Simulation summary

According to HSE06 on r2SCAN geometries, R3m-phase InGaZnO₄ doped on the Zn site at Mg/(Mg + Zn) = 25 at.% (3.1×10²¹ Mg atoms/cm³) (periodically doped crystal, Ga and Zn segregated by layer, neutral dopants, cell held at the pristine r2SCAN size and shape, no spin-orbit interaction) (remark: this method missed its lab check) has a calculated energy gap change due to doping, between the band edges of host character of 0.230 eV. According to transition-state theory on ωB97M-V//PBE0-D3(BJ), the gas-phase reaction SnH3Br → SnH2 + HBr (remark: not checked against measurements) has a log10 of the high-pressure-limit rate constant in s⁻¹ at 200 °C of -8.2, a log10 of the high-pressure-limit rate constant in s⁻¹ at 300 °C of -4.3 and a log10 of the high-pressure-limit rate constant in s⁻¹ at 400 °C of -1.6.